First-principles data

When an In atom (neighbours O at 2.08, 2.10, 2.23, 2.26 and 2.28 Å; nearest metal Zn at 3.03 Å; 6.22 Å from the defect) at an O vacancy holding one H (charge 0; as H on metal; the missing O was bonded to 1 Ga and 2 Zn; nearest metals Ga at 1.9 Å, Zn at 1.9 Å, Zn at 2.2 Å, Zn at 3.4 Å and Ga at 3.8 Å) in InGaZnO₄ (amorphous) is calculated with LAK on r²SCAN geometries (remark: not checked against measurements; a learned potential made the glass; it may ionize in a larger cell; the isotropic part lacks core polarization; this form is never the stable one in HSE06), the isotropic ¹¹⁵In hyperfine coupling is 62.3 MHz, the principal ¹¹⁵In hyperfine value (smallest in size) is 62.0 MHz, the principal ¹¹⁵In hyperfine value (middle in size) is 62.0 MHz and the principal ¹¹⁵In hyperfine value (largest in size) is 62.9 MHz.